Calculated properties

orthorhombic VCa2O4Cl (space group Pbcm) was studied in r²SCAN, where its rigidity modulus equals 37 GPa and its Young's modulus E equals 93 GPa.
Within r²SCAN, monoclinic Ti8O15 (space group C2/m) is found to have a rigidity modulus of 54 GPa and a Young's modulus E of 136 GPa.
Within r²SCAN, trigonal V2Mg4O9 (space group P-3c1) is found to have a rigidity modulus of 71 GPa and a Young's modulus E of 188 GPa.
cubic Cr3Nb3N (space group Fd-3m) was studied in r²SCAN, where its rigidity modulus equals 119 GPa and its Young's modulus E equals 301 GPa.
Within r²SCAN, trigonal Cd2SrAs2 (space group P-3m1) is found to have a rigidity modulus of 32 GPa and a Young's modulus E of 79 GPa.
Within r2SCAN+rVV10, tetragonal Cd3TeI4 (space group I-4m2) is found to have a rigidity modulus of 7 GPa and a Young's modulus E of 18 GPa.
trigonal Ir3Ni6FeMn2 (space group P-3m1) was studied in r²SCAN, where its rigidity modulus equals 123 GPa and its Young's modulus E equals 311 GPa.
Within r²SCAN, Sc3V11C12 (space group Cm) is found to have a rigidity modulus of 87 GPa and a Young's modulus E of 223 GPa.
Within r2SCAN+rVV10, hexagonal Ta2AgS4 (space group P63/mmc) is found to have a rigidity modulus of 29 GPa and a Young's modulus E of 77 GPa.
trigonal iridium oxide (space group P-3m1) was studied in r²SCAN, where its rigidity modulus equals 42 GPa and its Young's modulus E equals 105 GPa.
Within r²SCAN, orthorhombic Ti6Ba4O13N (space group Fmm2) is found to have a rigidity modulus of 83 GPa and a Young's modulus E of 209 GPa.
tetragonal AlPt8 (space group I4/mmm) was studied in r²SCAN, where its rigidity modulus equals 77 GPa and its Young's modulus E equals 210 GPa.
rhombohedral Hg3Ag21Si7BO32 (space group R3) was studied in r²SCAN, where its rigidity modulus equals 22 GPa and its Young's modulus E equals 61 GPa.
Within r²SCAN, Ca2PbZrO6 (space group P-1) is found to have a rigidity modulus of 54 GPa and a Young's modulus E of 142 GPa.
orthorhombic Ga2Mo2TaB4 (space group Pmma) was studied in r²SCAN, where its rigidity modulus equals 157 GPa and its Young's modulus E equals 389 GPa.
Within r²SCAN, monoclinic ThSc8Si2S9 (space group C2/m) is found to have a rigidity modulus of 47 GPa and a Young's modulus E of 117 GPa.
rhombohedral Re3Mo3InTe6Se2 (space group R3) was studied in r2SCAN+rVV10, where its rigidity modulus equals 34 GPa and its Young's modulus E equals 85 GPa.
Within r²SCAN, Lu2O2Te (space group Amm2) is found to have a rigidity modulus of 33 GPa and a Young's modulus E of 88 GPa.
Within r2SCAN+rVV10, orthorhombic Ga4La3Na (space group Pmmn) is found to have a rigidity modulus of 25 GPa and a Young's modulus E of 60 GPa.
orthorhombic Zn3MgTeS3 (space group Cmc21) was studied in r2SCAN+rVV10, where its rigidity modulus equals 27 GPa and its Young's modulus E equals 72 GPa.
B33 HfPt (space group Cmcm) was studied in r²SCAN, where its rigidity modulus equals 63 GPa and its Young's modulus E equals 169 GPa.
Within r²SCAN, orthorhombic Nb14O17 (space group Cmmm) is found to have a rigidity modulus of 93 GPa and a Young's modulus E of 244 GPa.
Within r²SCAN, hexagonal Al2Ta3Ti5B8C2 (space group P63/mmc) is found to have a rigidity modulus of 189 GPa and a Young's modulus E of 445 GPa.
BeTe (space group F-43m) was studied in r2SCAN+rVV10, where its rigidity modulus equals 43 GPa and its Young's modulus E equals 104 GPa.
Within r²SCAN, tetragonal AlRh2Ge (space group P4/mmm) is found to have a rigidity modulus of 53 GPa and a Young's modulus E of 146 GPa.
Within r²SCAN, cubic ScYC (space group F-43m) is found to have a rigidity modulus of 40 GPa and a Young's modulus E of 102 GPa.
Within r2SCAN+rVV10, tetragonal BiTi2 (space group I4/mmm) (no spin) is found to have a rigidity modulus of 28.5 GPa and a Young's modulus E of 77.7 GPa.
LuHfN2 (space group Fd-3m) was studied in r²SCAN, where its rigidity modulus equals 179 GPa and its Young's modulus E equals 430 GPa.
Within r²SCAN, orthorhombic Ru2Si (space group Pnma) is found to have a rigidity modulus of 111 GPa and a Young's modulus E of 294 GPa.
monoclinic MgCsSiTe3 (space group P21/c) was studied in r2SCAN+rVV10, where its rigidity modulus equals 10 GPa and its Young's modulus E equals 25 GPa.
Within r²SCAN, Bi4Ti3O12 (space group Cc) is found to have a rigidity modulus of 49 GPa and a Young's modulus E of 122 GPa.
Within PBEsol, hexagonal PtW4Ta4C4N3 (space group P-6m2) is found to have a rigidity modulus of 218 GPa and a Young's modulus E of 544 GPa.